Simulation summary

A substitutional technetium impurity at the hafnium site in m-HfO2 (net spin 0 μB at charge -3 and 1 μB at charge -4, in a metastable form at charge -3) was studied in DD-r²SCAN (remark: one charge is never the lowest (negative U); a lower electronic state was found; the host also self-traps holes; such values missed their lab check), where its vertical emission energy for recombination of a valence band hole with the defect in charge state -4 equals 3.25 eV and its vertical photoionisation energy for hole release from charge state -3 equals 5.40 eV.